Computed values

1. AuCu2GaS4 (I-42m, #121), (001) plane strained biaxially by -2%: DFT (PBEsol) N(E) within ~0.2 eV of EF 0.627 states/eV per atom, strain energy Es 3.179 meV/atom, mean in-plane stress (negative in compression) -1.329 GPa